DFT results

formula; case; method; remark; result
the reaction Mo(C6H6)2* → Mo(C6H6)* + C6H6* on Mo(110) precovered with 9.1 CO per nm²; 1.75 nm² cell; rev-vdW-DF2; "this method missed its lab check on clean surfaces' barriers; the program warned about an electronic state; the barrier may be too high, as the path starts above the reactants' lowest state; the path may rise further; only an estimate, as no saddle converged"; activation energy from the adsorbed reactant 0.90 eV
reaction O2* → 2 O* on Ru(10-15) precovered with 0.6 cymene per nm²; 1.69 nm² cell, cymene: p-cymene; rev-vdW-DF2; "this method missed its lab check on clean surfaces' barriers; an adsorbed state may be short-lived; it may split as it lands; the search may have missed a lower arrangement of the layer"; activation energy from the adsorbed reactant 0.19 eV
CHCCHCC* dissociation to CHCCCC* + H* on the RuAl(110) surface exposing both Al and Ru; -; optB88-vdW//rev-vdW-DF2; the same calculation in rev-vdW-DF2 missed its lab check; activation energy from the adsorbed reactant 1.51 eV
reaction Rh(EtCp)(cod)* → Rh(cod)* + (EtCp)* on Rh(211) precovered with 1.1 (EtCp) per nm²; 1.78 nm² cell, cod: 1,5-cyclooctadiene; RPBE//rev-vdW-DF2; "an adsorbate's ring lies on the surface, and has nearly left its metal; the reactant is unbound in this method, so this means little"; activation energy from the adsorbed reactant 1.01 eV
reaction Co(Me-amd)2* → Co(Me-amd)* + Me-amd* on Co/Si-terminated CoSi(100) precovered with 14.1 Si per nm²; 1.56 nm² cell, Me-amd: N,N'-dimethylacetamidinate; r²SCAN+rVV10//rev-vdW-DF2; "the same calculation in rev-vdW-DF2 missed its lab check on clean surfaces' barriers; the surface itself rearranges; the barrier may be far too high, as the path may not begin at the reactant's lowest pose; the energy of spin polarization is rev-vdW-DF2's; the saddle is mainly another motion than the bond's breaking; the slab's lower magnetic state isn't used; may be bound too weakly, as this method favours another spin; DFT didn't follow the whole path"; activation energy from the adsorbed reactant 1.23 eV
the reaction Cu(hfac)(vtms)* → Cu(CF3C(O)CC(CF3)O)(vtms)* + H* on Al-terminated θ-CuAl2(001) precovered with 1.6 hfac per nm²; 1.83 nm² cell, hfac: hexafluoroacetylacetonate, vtms: vinyltrimethylsilane, SiC5H12; RPBE//rev-vdW-DF2; "the surface itself rearranges; the layer rearranges into a higher form than its reference, and a lower one may exist; the reactant is unbound in this method, so this means little"; activation energy from the adsorbed reactant 2.80 eV
elementary step CHCHCCCHCHC* + * → CCHCHCC* + C2H2* on Ir(100); -; optB88-vdW//rev-vdW-DF2; the same calculation in rev-vdW-DF2 missed its lab check; activation energy from the adsorbed reactant 1.36 eV
SiH3Cl(ads) → SiH2Cl(ads) + H(ads) on TiSi2(111) (C54 phase, Si termination, Br precoverage 8.8 nm⁻²); simulation cell of 1.36 nm² in the surface plane; optB88-vdW//rev-vdW-DF2; "the same calculation in rev-vdW-DF2 missed its lab check on clean surfaces' barriers; the surface itself rearranges; the layer rearranges into a lower form than its reference; the layer has a lower arrangement that the search missed; the barrier may be too high, as the path starts above the reactants' lowest state; counts from the reactant's rearranged layer; the top may be too high, as its layer is in a higher form than the reactant's; the search may have missed a lower arrangement of the layer; may include a further rebuilding of the surface; the layer is metastable"; activation energy from the adsorbed reactant 2.05 eV
reaction AlH2I* → AlHI* + H* on Al-terminated D023-ZrAl3(110); -; RPBE//rev-vdW-DF2; -; "activation energy from the adsorbed reactant 0.35 eV; ETS − E(gas-phase reactant) -1.42 eV"
CHCCHCHC* → CCHCHCC* + H*, Al/Cu-terminated η2-CuAl(001), axes b < c < a; -; r²SCAN+rVV10//rev-vdW-DF2; the same calculation in rev-vdW-DF2 missed its lab check; activation energy from the adsorbed reactant 1.22 eV
elementary step cyclo[CH2CH2CH2CH2CHCH]* → cyclo[CH2CH2CH2CHCHCH]* + H* on the Pt(111) surface; -; r²SCAN+rVV10//rev-vdW-DF2; the same calculation in rev-vdW-DF2 missed its lab check; "activation energy from the adsorbed reactant 0.50 eV; ETS − E(gas-phase reactant) -1.34 eV"
PH_ads → H_ads + P_ads on NiAl(100), Al-terminated; -; rev-vdW-DF2; this method missed its lab check; activation energy from the adsorbed reactant 0.74 eV
the reaction ScCp2Cl* → ScCpCl* + (Cp)* on Sc/Si-terminated ScSi(010) (axes c < a < b); -; optB88-vdW//rev-vdW-DF2; "the same calculation in rev-vdW-DF2 missed its lab check; DFT didn't follow the whole path"; "activation energy from the adsorbed reactant 0.32 eV; ETS − E(gas-phase reactant) -2.26 eV"
Si3H8(a) → SiH3SiH2SiH2(a) + H(a) on Si-terminated NiSi2(111) predosed to a coverage of 8.7 Cl atoms/nm²; simulation cell of 1.15 nm² in the surface plane; RPBE//rev-vdW-DF2; "the surface itself rearranges; the layer rearranges into a higher form than its reference, and a lower one may exist; the reactant is unbound in this method, so this means little"; activation energy from the adsorbed reactant 2.51 eV
the reaction Si3H8* → SiH3SiH2SiH2* + H* on Si-terminated CoSi2(111) precovered with 3.4 (EtCp) per nm²; 1.49 nm² cell; optB88-vdW//rev-vdW-DF2; "the same calculation in rev-vdW-DF2 missed its lab check on clean surfaces' barriers; the layer has a lower arrangement that the search missed; the barrier may be too high, as the path starts above the reactants' lowest state"; "activation energy from the adsorbed reactant 2.03 eV; ETS − E(gas-phase reactant) 1.40 eV"
SiH2Cl2(a) → SiH2Cl(a) + Cl(a) on Si-terminated NbSi2(10-12) predosed to a coverage of 16.3 F atoms/nm²; simulation cell of 1.53 nm² in the surface plane; optB88-vdW//rev-vdW-DF2; "the same calculation in rev-vdW-DF2 missed its lab check on clean surfaces' barriers; the surface itself rearranges; the layer rearranges into a lower form than its reference; it may split as it lands; the layer has a lower arrangement that the search missed; the barrier may be far too high, as the path may not begin at the reactant's lowest pose; counts from the reactant's rearranged layer; the top may be too high, as its layer is in a higher form than the reactant's; may include a further rebuilding of the surface"; activation energy from the adsorbed reactant 5.41 eV